{"formula": "Mn3CoRu5Bi3", "sg": "Imm2", "xc": "HSE06", "V/N [Å³ per atom]": 15.7}
{"formula": "Ca2BiSb2", "sg": "Immm", "case": "-1.2% biaxial strain in the (100) plane", "xc": "rMS-RPBEl", "V/N [Å³ per atom]": 30.9}